We ran DFT-PBEsol on InAgSe<sub>2</sub> (space group P4/nmm) ((001) in-plane biaxial strain of -1.5%) and found that its lattice constant a is 3.854 Å, its cell parameter along the c axis is 11.80 Å, its density ρ is 7.212 g/cm^3, its mean nearest-neighbor separation is 2.718 Å, its min. In–1NN distance is 2.694 Å and its distance from In to its farthest first-shell neighbor is 3.067 Å. In the lab, unstrained InAgSe2 (chalcopyrite, I-42d) shows a density of 5.81 g/cm³ (X-ray).
When Ge<sub>3</sub>Si (space group Cm) is calculated with DFT-PBE, the lattice constant a is 14.93 Å, the length of lattice vector b is 4.005 Å, the cell parameter along the c axis is 6.935 Å, the density ρ is 4.450 g/cm^3, the mean nearest-neighbor separation is 2.443 Å and the conventional unit cell angle β is 117.7 °.
We ran DFT-HSE06 on CsAlSiO4 (space group Pna21) (+3.6% shear strain between [010] and [001]) and found that its calculated band gap is 6.44 eV.
We ran DFT (LDA) on a two-dimensional crystal of MgO and found that its electron affinity is 1.35 eV.
We ran PET-OMat-S (machine-learned potential) on MgSnO3 (space group R3c) and found that its softest optical mode frequency at q = 0 (negative if unstable) is 176.4 cm^-1.
We ran WC on Ti<sub>6</sub>BSn<sub>2</sub> (space group P-62m) and found that its density of states within about 0.2 eV of the Fermi energy is 0.670 states/eV per atom.
We ran PBE+U on Cr<sub>2</sub>Bi<sub>2</sub>BaO<sub>7</sub> (space group C2) and found that its maximum local spin moment is 2.850 μB.
When alpha-quartz GeO<sub>2</sub> ((0001) in-plane biaxial strain of +1.2%) is calculated with DFT (LDA), the out-of-plane strain ε<sub>⊥</sub> for the (0001) orientation is -0.527 %.
When Al<sub>8</sub>Co<sub>4</sub>Sc (space group I4/mmm) ((110) in-plane biaxial strain of -0.8%) is calculated with DFT-PBEsol, the lattice constant a is 8.353 Å, the cell parameter along the c axis is 4.988 Å, the density ρ is 4.738 g/cm^3, the mean nearest-neighbor separation is 2.495 Å, the min. Sc–1NN distance is 2.796 Å and the distance from Sc to its farthest first-shell neighbor is 3.223 Å.
When AlMn<sub>3</sub>C (space group Pm-3m) is calculated with DFT (LDA), the magnetization M is 0.74 Bohr magnetons per atom. In experiments on AlMn3C (Pm-3m), the saturation moment per atom is 0.756 μB.
When ZnCdCs<sub>2</sub>O<sub>3</sub> (space group Pc) ((100) in-plane biaxial strain of +2%) is calculated with SevenNet-l3i5+D3(BJ) (machine-learned potential), the cell volume per atom is 19.6 A^3/atom.
When CuAlTe2 (space group I-42d) is calculated with PET-OMAD-S (machine-learned potential), the cell volume per atom is 27.0 A^3/atom.